Simulation summary

compound; symmetry; system; functional; E_ads(CH3) on an anion [eV]
(0 1 0) wolframite-type MnMoO4 surface; P2/c; on: anion; r²SCAN+U; 1.00
(0 1 0) AgCuVO4 surface; Pnma; on: anion; r²SCAN+U; 0.17
(10-12) BaVTeO6 surface; P-31c; on: anion; r²SCAN+U; -0.09